First-principles data

[PBEsol] single Cu adatom on Cu(111) with a 3:1 Cu:Ir mixed surface layer (remark: the same calculation in r2SCAN+rVV10 missed its lab check on metal adatoms; the added element's arrangement is assumed): adatom adsorption energy, E_ads = E(slab+atom) − E(slab) − E(atom) = -3.272 eV